First-principles data

Task: estimate the DD-r²SCAN result for an oxygen divacancy (Vac$_{O}$–Vac$_{O}$) in cubic indium(III) oxide (M$_{tot}$ = 1 μ_B at q = +3, M$_{tot}$ = 0 μ_B at q = +2, metastable state at q = +3) (remark: one charge is never the lowest (negative U); the pair isn't bound at some charges; the host also self-traps holes; such barriers missed their lab check, and real ones can be far lower).
Answer: classical capture barrier from the configuration-coordinate curves (hole capture at charge +2) 0.34 eV and Marcus capture barrier (hole capture at charge +2) 0.41 eV

Q: What does r2SCAN give for a pair made of Si at the Hf position and C at the O position (Si$_{Hf}$–C$_{O}$) in m-hafnia (charge +4, at a 3-fold site of O, C1 symmetry, local vibrational mode: the highest of 3, mainly a stretch of O-C) (remark: its lab check passed, but had no case like this)?
A: The harmonic wavenumber is 1519 cm-1, the harmonic wavenumber (¹³C in place of ¹²C at the defect's C) is 1482 cm-1 and the harmonic wavenumber (¹⁸O in place of ¹⁶O at an O 1.26 Å from the defect's C) is 1489 cm-1.

Task: estimate the HSE06 ΔSCF on r²SCAN+rVV10 geometries result for an O atom (in C6H15O3Si; bonded to C and Si; accepting an H bond from O) of the adsorbed product of the step O-H* + Si(OEt)4 → O-Si(OEt)3* + EtOH on am-SiO$_{2}$ with a surface OH concentration of 4.1 per nm² (0.69 nm⁻² coverage) (remark: not checked against measurements; one small patch, and a learned potential made the glass; the surface is metastable, as it has a lower form; the product may have lower forms).
Answer: core-level O 1s binding-energy shift (relative to O bonded to C and Si in gaseous Si(OEt)4) 0.60 eV

Task: estimate the PBEsol result for tetragonal (P42/nmc) HfO$_{2}$ co-doped with Y on 3.12% and Sc on 3.12% of the cation sites, with compensating vacancies on 1.56% of the O sites (zero stress, one Hf$_{30}$YScO$_{63}$ special quasirandom structure (SQS)) (remark: not checked against measurements; the tetragonal cell is distorted, and is tetragonal only on average).
Answer: shortest edge of the pseudocubic cell 5.056 Å, middle edge of the pseudocubic cell 5.085 Å and longest edge of the pseudocubic cell 5.161 Å

Q: What does HISS give for a Ga vacancy near the interface of Al2O3 on GaN(0001) (interface 1: Ga-polar GaN(0001) against Al$_{2}$O$_{3}$, site 0.8 Å into GaN with 3 N and 1 O neighbours) (remark: one site in one model; the defect moves or rebonds away from this site; includes a wider rearrangement of the stack; not converged with the cell's size; the same calculation in HSE06 missed its lab check)?
A: The effective correlation energy U (charge +3) is 1.17 eV and the effective correlation energy U (charge +2) is 0.28 eV.

Task: estimate the r2SCAN result for a Rh substitutional (Rh$_{Si}$) in diamond cubic silicon (charge state -1) (remark: such values missed their lab check; one k-point can split like atoms by about 0.3 eV; the frozen core may make Si's shifts 10 to 20% too large).
Answer: initial-state Si 2p binding-energy shift from the perfect crystal (one atom 2.3 Å from the defect's centre, the 3rd highest in value of 3 sorts there) -0.93 eV, initial-state Si 2p binding-energy shift from the perfect crystal (one atom 2.3 Å from the defect's centre, the 2nd highest in value of 3 sorts there) -0.64 eV, initial-state Si 2p binding-energy shift from the perfect crystal (mean over 2 atoms 2.3 Å from the defect's centre, the highest in value of 3 sorts there) -0.19 eV, initial-state Si 2p binding-energy shift from the perfect crystal (mean over 2 atoms 3.6 Å from the defect's centre, the lower in value of 2 sorts there) -0.33 eV, initial-state Si 2p binding-energy shift from the perfect crystal (mean over 2 atoms 3.6 Å from the defect's centre, the higher in value of 2 sorts there) -0.24 eV and initial-state Si 2p binding-energy shift from the perfect crystal (mean over 2 atoms 3.8 Å from the defect's centre) -0.25 eV

Q: What does r²SCAN with HSE06 band edges give for interstitial W (W$_{i}$) in zinc-blende aluminium phosphide (#216) (dopant-favourable growth limit, μ_W − μ_W(elemental) = 0 eV) (remark: a lower state may be missing; not checked against measurements)?
A: The formation energy with Fermi level at valence band top (charge +2) is 1.97 eV, the formation energy with Fermi level at valence band top (charge +1) is 2.72 eV, the formation energy with Fermi level at valence band top (charge 0) is 4.07 eV and the formation energy with Fermi level in mid gap is 3.86 eV.

Q: What does LAK give for Zr2Cu (I4/mmm) (r2SCAN structure) (remark: the lattice has imaginary phonons at 295 K in one or more functionals)?
A: The mean Fermi velocity is 4.78 ×10⁵ m/s.

Task: estimate the HSE06 result for C on O's site with added H near the interface of amorphous SiO$_{2}$ on amorphous InGaZnO$_{4}$ (model 2) (d$_{int}$ = 1.7 Å (in a-SiO$_{2}$, from interface #1)) (remark: one site in one model).
Answer: net spin moment (charge state 0) 1 μB and largest Hirshfeld spin of one atom, on C (charge state 0) 0.68 μB

Task: estimate the r²SCAN+rVV10 result for B-doped wurtzite AlN with B on 4.17% of cation sites ((0001) growth plane, -2% biaxial strain, one quasi-random Al$_{46}$B$_{2}$N$_{48}$ simulation cell, free of domain walls) (remark: not checked against measurements).
Answer: piezoelectric constant e33 1.10 C/m², piezoelectric constant e31 -0.69 C/m², piezoelectric constant e15 -0.43 C/m² and piezoelectric constant e31,f of a clamped film -0.96 C/m²

Task: estimate the r²SCAN+rVV10 result for a surface W atom (bonded to 10 W, and to N of the adsorbate; level with the adsorbate-free surface's top heavy atom) beside reacted N2O (split into N2 (on W) and O (on W)) on uncovered (110) face of tungsten (0.88 nm⁻² coverage) (remark: other products may be lower).
Answer: shortest bond length W-W 2.67 Å, longest bond length W-W 3.20 Å and bond length W-N (to the adsorbate) 2.03 Å

Q: What does ωB97M-V//ωB97X-D3(BJ) give for the gas-phase dissociative ionization e⁻ + BCl(NMe2)2 → B(NMe2)2⁺ + Cl + 2 e⁻ (remark: not checked against measurements)?
A: The thermochemical threshold energy at 0 K is 10.13 eV.

Q: What does ωB97X-D3(BJ) give for the gas-phase reaction Si(CH3)3(N(CH3)2) + Si(OH)3(Si(OH)3) → Si(CH3)3(Si(OH)3) + Si(OH)3(N(CH3)2) (second reactant: a molecular model of an oxygen vacancy, which is an Si-Si bond; surface modeled: silica)?
A: The Si-N distance (reacting bond in the first reactant) is 1.74 Å, the Si-N Mayer bond order (reacting bond in the first reactant) is 1.07, the Hirshfeld charge on the Si in the first reactant is 0.41 e, the Si-Si distance (reacting bond in the second reactant) is 2.32 Å, the Si-Si Mayer bond order (reacting bond in the second reactant) is 0.88 and the Hirshfeld charge on the Si at the reaction site in the second reactant is 0.42 e.

Task: estimate the RPBE ΔSCF on r²SCAN+rVV10 geometries result for a Cl atom (bonded to Hf, and to Ir of the surface; one of 2 alike) of intact adsorbed HfCl4 on Ir(111), with a quarter layer of O in fcc hollows (2×2) (coverage 0.98 per nm²) (remark: not checked against measurements).
Answer: core-level Cl 2p3/2 binding-energy shift (relative to Cl bonded to Hf in gaseous HfCl4, after adding the adsorbate-free surface's work function) -2.19 eV

Task: estimate the optB88-vdW//rev-vdW-DF2 result for Si-terminated hexagonal MoSi$_{2}$(10-11) with adsorbed SiClF$_{3}$ (remark: the same calculation in rev-vdW-DF2 missed its lab check on binding energies).
Answer: harmonic free energy of adsorption at 10 Pa (200 °C) 0.79 eV, harmonic free energy of adsorption at 10 Pa (300 °C) 1.02 eV and harmonic free energy of adsorption at 10 Pa (400 °C) 1.24 eV

Q: What does CCSD(T)//ωB97X-D3(BJ) give for the removal of one hydrogen atom from an isolated TiHCl molecule to leave TiCl (remark: not checked against measurements)?
A: The bond dissociation energy at 0 K is 2.88 eV.

Q: What does r²SCAN+rVV10 give for the reaction Al-O + HF → Al-F + H-O of one molecule with one Al-O bond in vitreous Al$_{2}$O$_{3}$ (at one 1.91 Å bond picked as typical, with the attacked Al bonded to 5 O, and the leaving O to 4 Al at angles of 91°, 92° and 156° to the bond, in the product) (remark: a learned potential made the glass; the molecule splits at another bond first; the attacked bond doesn't fully break)?
A: The Bader charge of the attacked Al is 2.52 e, the Bader charge of the leaving O is -1.59 e, the Bader charge of the molecule's F is -0.85 e and the Bader charge of the transferred H is 0.67 e.

Q: What does HSE06 on r²SCAN geometries give for an O atom (bonded to 1 In, 1 Ga and 2 Zn; 3.08 Å from the defect) at interstitial H (charge -1; as a hydroxyl; nearest metals Zn at 2.3 Å, Zn at 2.5 Å, In at 2.5 Å, In at 2.8 Å and Ga at 3.0 Å) in amorphous indium gallium zinc oxide with an atomic ratio of In:Ga:Zn = 3:1:1 (remark: such values missed their lab check; a learned potential made the glass; metals trap two of the electrons, and in HSE06 such forms are almost never as stable as charge +1; includes a lasting rearrangement of the glass)?
A: The quadrupole coupling C_Q of ¹⁷O is -1.82 MHz.

Task: estimate the r2SCAN result for interstitial Li (Li$_{i}$) in 4H-silicon carbide (most stable configuration on the diffusion path) (remark: a rival form or path lies close; not checked against measurements).
Answer: relaxation volume (charge +1, Fermi level at the valence band top) 4.9 Å³ and relaxation volume (charge +1, Fermi level at the conduction band bottom) 5.3 Å³

Q: What does PBEsol give for Pd$_{3}$In (#221) (after r2SCAN structural relaxation)?
A: The product ρλ of resistivity and mean free path (constant mean free path) is 9.72 ×10⁻¹⁶ Ω m².

Task: estimate the PBEsol on HSE06 geometries result for a pair made of a vacant Ga site and F at the N position (Vac$_{Ga}$–F$_{N}$) in wurtzite gallium(III) nitride (charge +1, spin 1, about Cs symmetry, nucleus: N with 3 Ga at 1.87 to 1.88 Å, 3.41 Å from the atom with the most spin) (remark: the ground state is unsure).
Answer: isotropic ¹⁴N hyperfine coupling a 12.8 MHz, axial ¹⁴N hyperfine coupling b (A∥ = a + 2b) 6.52 MHz, quadrupole coupling eQVzz/h of ¹⁴N 0.41 MHz and net spin on the atom (in its Voronoi cell) 0.294 electrons

Task: estimate the detailed balance with unit sticking on rev-vdW-DF2 result for the HCN adsorbate on the mixed molybdenum/nitrogen termination of beta-Mo$_{2}$N(001) (remark: this method missed its lab check on binding energies).
Answer: log10 of the desorption rate constant in s⁻¹ (200 °C) -8.5, log10 of the desorption rate constant in s⁻¹ (300 °C) -4.1 and log10 of the desorption rate constant in s⁻¹ (400 °C) -1.0

Q: What does B2GP-PLYP-D3(BJ)//ωB97X-D3(BJ) give for the ionizing electron–Si$_{2}$HCl$_{5}$ collision producing SiCl$_{3}$ + SiHCl$_{2}$⁺ + 2e in the gas phase (parent molecule: pentachlorodisilane) (remark: not checked against measurements)?
A: The thermochemical threshold energy at 0 K is 11.02 eV.

Q: What does PBEsol ΔSCF on r²SCAN+rVV10 geometries give for an F atom (bonded to Zr; one of 4 alike) of gaseous zirconium tetrafluoride (ZrF4) (one molecule in free space) (remark: its lab check passed, but lacked some of these elements)?
A: The core-level F 1s binding energy (from the vacuum level, calibrated to one measured line) is 692.44 eV and the core-level F 1s binding-energy shift (relative to F bonded to H in gaseous HF) is -1.87 eV.

Task: estimate the scalar-relativistic MP2 result for an isolated pair of neutral K and Mn atoms (lowest electronic state found, classical scattering by the repulsive part of the potential, by centre-of-mass energy) (remark: not checked against measurements; less sure, as one determinant describes the pair poorly).
Answer: momentum-transfer cross section (at 100 eV) 3.13 Å², momentum-transfer cross section (at 300 eV) 1.82 Å², momentum-transfer cross section (at 1000 eV) 0.960 Å² and momentum-transfer cross section (at 3000 eV) 0.453 Å²

Q: What does r²SCAN+rVV10 give for a substrate-free ZrO$_{2}$ film 8 cation layers thick, cut parallel to the (112) plane of the tetragonal P42/nmc crystal (indices w.r.t. 3.6×3.6×5.2 Å cell, 2×1 in-plane repeat, clean) (remark: not checked against measurements)?
A: The energy of the crystal that it was cut from relative to the bulk monoclinic (P21/c) phase is 60.9 meV per cation.

Task: estimate the RPBE//rev-vdW-DF2 result for the reaction CH3C(CH2)C(CH3)CH2O* + O* → CH3C(CH2)C(CH3)CHO* + OH* on Ru(10-15) (remark: not checked against measurements).
Answer: reaction energy (each species adsorbed separately) -0.36 eV

Q: What does HSE06 on r²SCAN geometries give for a Ga atom (bonded to 4 O; 3.69 Å from the defect) at an O vacancy (charge 0; the missing O was bonded to 2 In and 1 Ga; nearest metals In at 1.6 Å, Ga at 1.9 Å, In at 2.0 Å, Ga at 3.2 Å and Ga at 3.2 Å) in amorphous indium gallium zinc oxide with an atomic ratio of In:Ga:Zn = 1:3:2 (remark: such values missed their lab check; a learned potential made the glass)?
A: The quadrupole coupling C_Q of ⁷¹Ga is -17.0 MHz.

Q: What does PW6B95-D3(BJ)//ωB97X-D3(BJ) give for gaseous Co(OSi(OH)3)(CO)2?
A: The energy of the singlet relative to the triplet is 32.4 kJ/mol.

Q: What does harmonic transition-state theory on RPBE//rev-vdW-DF2 give for the surface reaction CH$_{4}$_ads → CH$_{3}$_ads + H_ads on single-crystal Cu(111)?
A: The log10 of the forward rate constant in s⁻¹ (200 °C) is -7.0, the log10 of the forward rate constant in s⁻¹ (300 °C) is -3.9, the log10 of the forward rate constant in s⁻¹ (400 °C) is -1.7, the log10 of the backward rate constant in s⁻¹ (300 °C, per site at unit coverages) is 8.0 and the log10 of the reaction probability per collision from the gas (300 °C) is -17.3.

Task: estimate the harmonic transition-state theory on optB88-vdW//rev-vdW-DF2 result for the surface reaction CH$_{3}$CO_ads → CH$_{2}$CO_ads + H_ads on single-crystal Rh(111) (remark: the same calculation in rev-vdW-DF2 missed its lab check on barriers).
Answer: log10 of the forward rate constant in s⁻¹ (200 °C) 4.3, log10 of the forward rate constant in s⁻¹ (300 °C) 5.6, log10 of the forward rate constant in s⁻¹ (400 °C) 6.6 and log10 of the backward rate constant in s⁻¹ (300 °C, per site at unit coverages) 7.8

Q: What does transition-state theory on r²SCAN+rVV10 give for tricarbonyl(trimethylenemethane)ruthenium adsorbed on a full inhibitor layer of acetic acid (bound by AcOH + OH* → C2H3O2* + H2O; 3.9 per nm²) on amorphous Ta$_{2}$O$_{5}$ film surface with an areal OH density of 4.7/nm² (at a gas pressure of 10 Pa, in a 1.27 nm² simulation cell) (remark: not checked against measurements; one patch of a glass that a learned potential made; the slab has a lower form; with estimated vibrations)?
A: The log10 of the equilibrium fractional coverage by the intact molecule, ignoring reactions (250 °C) is -6.0.